Computed values

Crystal  Case  Theory  Remark  Result
4H-SiC  pair made of a chlorine-on-carbon substitution and a vanadium-on-silicon substitution, 4H polytype, charge -1, spin 3/2, on the hexagonal site of C and the hexagonal site of Si, about Cs symmetry, nucleus: C with 3 Si at 1.83 to 1.84 Å and 1 V at 1.99 Å, 1.99 Å from the atom with the most spin, mean of 3 alike  PBEsol on HSE06 geometries  -  isotropic ¹³C hyperfine coupling constant -6.92 MHz; axial component b of the carbon-13 hyperfine tensor (A∥ = a + 2b) -0.71 MHz; net spin within the atom's Voronoi cell 0.010 electrons
antipolar o-Hf0.5Zr0.5O2 (Pbca) with 12.5% of cation sites occupied by La and 6.25% by W  fully relaxed Hf13Zr13La4W2O64 supercell, one special quasi-random structure  r2SCAN  not checked against measurements  computed band gap (counting any defect levels) 2.8 eV
amorphous oxide with a metal composition of In:Ga:Zn = 1:4:1  Ga atom (bonded to 5 O at 1.84 to 2.12 Å), non-defective cell, melt-quench realization 8  HSE06 on r2SCAN geometries  such values missed their lab check; a learned potential made the glass  ⁷¹Ga NMR quadrupolar coupling parameter C_Q 9.7 MHz
amorphous oxide with a metal composition of In:Ga:Zn = 3:2:1  Zn atom (bonded to 4 O; 2.09 Å from the defect) at an O vacancy (charge 0; the missing O was bonded to 1 In, 1 Ga and 1 Zn; nearest metals Zn at 2.1 Å, In at 2.3 Å, Ga at 2.5 Å, Ga at 2.6 Å and Zn at 3.2 Å)  r2SCAN  not checked against measurements; a learned potential made the glass; with the core hole its sign may differ  initial-state zinc 1s core-electron binding energy minus its mean value in the film without defects 0.07 eV; Zn 1s BE shift (initial state only, same atom, defective minus pristine) 0.32 eV
hexagonal La2O3  platinum-on-lanthanum substitution  r2SCAN  -  minimum Pt–O interatomic distance in charge state -3 2.02 angstrom; distance of the Pt atom from the lattice site, charge -3 1.26 angstrom
H-terminated Ge(110) (one H per surface Ge atom)  etch step (*Ge)(*GeH)2GeF + H2O(g) → (*GeH)2GeF(OH) + *GeH (H2O breaking the Ge-Ge back bond), cell area 1.36 nm²  transition-state theory on rev-vdW-DF2//r2SCAN+rVV10  r2SCAN+rVV10 missed its lab check on barriers  log10 of the rate of passage through the TS in s⁻¹ per free site from the gas-phase reactant at 1 Torr and 25 °C -13.7; log10 of the rate of passage through the TS in s⁻¹ per free site from the gas-phase reactant at 1 Torr and 250 °C -6.8; log10 of the rate of passage through the TS in s⁻¹ per free site from the gas-phase reactant at 1 Torr and 600 °C -3.0; log₁₀[k(25 °C)/s⁻¹] for reaction from the adsorbed complex -8.6; log₁₀[k(250 °C)/s⁻¹] for reaction from the adsorbed complex -0.2
initially clean Ru(0001) surface with S at a coverage of 1.3 × 10¹⁴ cm⁻²  recoil ejection of S from the surface, outermost S atom with 3 S-Ru bonds to the surface, 6.482 eV recoil along the outward surface normal, 0.76 nm² cell, 0 K, single trajectory  r2SCAN molecular dynamics  -  restoring force on the sulfur atom at t = 8.76 fs 3.81 eV/Å; restoring force on the sulfur atom at t = 19.39 fs 3.82 eV/Å; restoring force on the sulfur atom at t = 33.94 fs 2.26 eV/Å; restoring force on the sulfur atom at t = 51.18 fs 1.14 eV/Å; restoring force on the sulfur atom at t = 80.8 fs 0.42 eV/Å
unpassivated silicon (100) in the p(2×2) tilted-dimer structure  Pt atom (bonded to 5 C, and to Si of the surface) of intact adsorbed Pt(MeCp)Me3, surface coverage 0.85 nm⁻²  r2SCAN on r2SCAN+rVV10 geometries  partly dissociated, with a bond stretched by over 18%; at best metastable, as a reacted form is lower  Bader effective charge of platinum in the ground state -0.08 e; final-state partial charge on Pt from Bader analysis, including the charge of the core hole 0.02 e; adsorbate Bader electron gain in the core-hole state (overstates charge transfer) 0.31